Within r²SCAN on HSE06 geometries, substitutional Cu on the Si site (CuSi) in α-quartz SiO2 (charge -1, spin 1, about C2 symmetry, nucleus: Cu with 4 O at 1.81 to 1.82 Å, part of the defect and with the most spin) (remark: not checked against measurements) is found to have a ⁶³Cu quadrupole coupling constant CQ of -54.7 MHz.
Substitutional P on the F site (PF) in fluorite CaF2 was studied in G0W0 from r²SCAN + r²SCAN relaxation energies (remark: the host's gap may be too narrow; not converged with the cell's size; not checked against measurements), where its (2+/+) CTL above the VBM equals 5.81 eV, its (+/0) CTL above the VBM equals 6.70 eV, its (0/-) CTL above the VBM equals 7.36 eV and its (-/2-) CTL above the VBM equals 8.79 eV.
aqueous-phase NH3 attack on a GeH(GeH3)2–H cluster representing germanium with cleavage of the Ge–H bond (reactants plus 3 explicit H2O, etchant conc. 1 M, direct non-adduct route) was studied in ωB97M-V/SMD//B3LYP-D4 (remark: this method missed its lab check), where its ΔE_elec of the reactant complex vs. separated reactants equals -26.4 kJ/mol, its electronic energy of the intermediate (bond cleaved, new group on the center) relative to the separated reactants equals 111.5 kJ/mol, its electronic energy of TS2 (2 H transfers) relative to the separated reactants equals 126.0 kJ/mol and its relative electronic energy of the product complex (separated reactants set to zero) equals 16.0 kJ/mol.
ScI3(ads) on the mixed Sc–Si termination of ScSi(010) (unit cell edges c < a < b) was studied in rev-vdW-DF2, where its adsorption zero-point energy difference, adsorbed minus free state equals 0.02 eV, its net adsorbate charge (Bader partitioning of the electron density) equals -0.69 e, its change in work function due to adsorption of one adsorbate per 1.16 nm² equals 0.75 eV and its highest harmonic wavenumber of the adsorbate equals 243 1/cm.
Within r²SCAN+rVV10, the ligand transfer O* + Hhfac → O-H* + hfac*, which hands hfac to a top Al atom (originally bonded to 3 O) on bare α-Al2O3(0001) (1.37 nm² cell) (remark: the saddle covers only a later part of the step; the saddle may be that of another motion) is found to have a q_Bader(Al, reacting atom) at the TS of 2.59 e and a q_Bader(H, reacting atom) at the TS of 0.66 e.
Within transition-state theory on HSE06-D3(BJ)//r²SCAN+rVV10, the reaction BH2* + H* → BH* + H2(g) (elimination from an adsorbed fragment; the group's H leaves with the other site's H) at neighbouring atoms of two dimers in one row (Ge-BH2 and Ge-H) on Si(001)-(2×1):H surface, apart from the reacting sites (surface cell area 2.36 nm²) (remark: not checked against measurements; a lower path may exist; other bonds change too; the surface rearranged as it relaxed) is found to have a common logarithm of the reaction rate constant over the barrier (s⁻¹) at T = 400 °C of -7.6, a common logarithm of the reaction rate constant over the barrier (s⁻¹) at T = 600 °C of -2.5, a common logarithm of the reaction rate constant over the barrier (s⁻¹) at T = 800 °C of 0.7 and a common logarithm of the reaction rate constant over the barrier (s⁻¹) at T = 1000 °C of 2.9.
Within transition-state theory on r²SCAN+rVV10, the reaction C6H9* + H2 → hexyne + H* at a full inhibitor layer of 3-hexyne (bound by hexyne → C6H9* + ½ H2; 2.8 per nm²) on bare TiN(100) (1.78 nm² cell, gas at 10 Pa) (remark: this method missed its lab check on layers' densities and losses; the loss may only thin the layer) is found to have a log10 of the net rate per site in s⁻¹ at 150 °C, ignoring competing reactions of -3.1, a log10 of the net rate per site in s⁻¹ at 250 °C, ignoring competing reactions of -2.0, a log10 of the net rate per site in s⁻¹ at 350 °C, ignoring competing reactions of -1.3 and a log10 of the net rate per site in s⁻¹ at 450 °C, ignoring competing reactions of -0.7.
Within a collision-limit estimate on r²SCAN-D4//PBE0-D3(BJ), the gas-phase reaction GeF4(SMe2) → GeF4 + Me2S (remark: not checked against measurements) is found to have a log10 of an upper bound on the high-pressure rate constant in s⁻¹ at 200 °C of 11.6 and a log10 of an upper bound on the high-pressure rate constant in s⁻¹ at 300 °C of 12.6.
An O atom (bonded to 2 In and 1 Zn; 3.28 Å from the defect) at interstitial H (charge +1; as a hydroxyl; nearest metals Ga at 2.6 Å, In at 2.6 Å, In at 2.6 Å, In at 3.0 Å and Zn at 3.2 Å) in amorphous In-Ga-Zn-O (In:Ga:Zn = 3:1:1) was studied in DFT (r2SCAN) (remark: such values missed their lab check; a learned potential made the glass), where its ¹⁷O quadrupole coupling constant (C_Q) equals 4.43 MHz and its EFG asymmetry parameter η equals 0.09.
Within hybrid DFT (HSE06), substitutional Al on the La site (AlLa) in hexagonal La2O3 (P-3m1) (charge +1, spin 1/2, about Cs symmetry, nucleus: La with 7 O at 2.35 to 2.74 Å, 2.74 Å from the atom with the most spin, mean of 2 alike) (remark: the isotropic part lacks core polarization) is found to have a ¹³⁹La isotropic hyperfine coupling constant of -15.0 MHz and an anisotropic ¹³⁹La hyperfine coupling constant b (A∥ = a + 2b) of -0.98 MHz.
CH3CH_ads → CH2CH_ads + H_ads on silicon-terminated Mo3Si(110) was studied in optB88-vdW//rev-vdW-DF2 (remark: the same calculation in rev-vdW-DF2 missed its lab check), where its activation energy from the adsorbed reactant equals 0.60 eV.
Within r²SCAN ΔSCF on r²SCAN+rVV10 geometries, a surface Ru atom (bonded to H, 6 Al and 4 Ru; 0.1 Å above the adsorbate-free surface's top heavy atom) beside intact adsorbed SiMe4 on bare RuAl (110) substrate (adsorption density 1.00 nm⁻²) (remark: its lab check passed, but had no case like this; its calibration, in a metal, may not carry over) is found to have a Ru 3d5/2 core-level binding energy relative to EF (calibrated against one experimental peak) of 278.60 eV.
Within HSE06 at r²SCAN's lattice, the complex formed by substitutional As and substitutional C (AsSi–CSi) in diamond cubic Si (Fd-3m) (charge -1, C3v symmetry, local vibrational mode: the only one, 2-fold degenerate) is found to have an ω_harm (64-site cell, 1 k-point) of 814 1/cm.
Within ωB97M-V//r²SCAN+rVV10, the reaction O-H* + Hf(NMe2)4 → O-Hf(NMe2)3* + HNMe2 (Hf(NMe2)4 = tetrakis(dimethylamido)hafnium) at a full inhibitor layer of bis(dimethylamino)dimethylsilane (bound by SiMe2(NMe2)2 + H* → SiC4H12N* + C2H7N; 1.7 per nm²) on amorphous HfO2 with 6.7×10¹⁴ OH/cm² (1.19 nm² surface unit cell) (remark: not checked against measurements; includes a rearrangement of the surface; one patch of a glass that a learned potential made) is found to have a ΔE, separated reactants → adsorbed products of -1.55 eV and a reaction energy to the fully separated products, referenced to the separated reactants of -0.76 eV.
Within rev-vdW-DF2, an ordered monolayer of the amine C18H39N (R-NH2 → RNH2*, R = octadecyl) on adsorbate-free W(110) surface (packing density 4.04 molecules/nm², 2 per supercell) (remark: this kind of calculation missed its lab check; such tilts were far too large) is found to have an average inclination of the tails to the substrate normal of 47 deg.
the non-polar orthorhombic Pbcn polymorph of HfO2 with 3.12 cat.% Sn and uncompensated vacancies on 3.12% of O sites (no applied stress, one SQS realization with cell contents Hf31SnO62) was studied in HSE06 on r²SCAN+rVV10 geometries (remark: not checked against measurements), where its ΔE vs. Pca2_1 equals -0.8 meV per formula unit.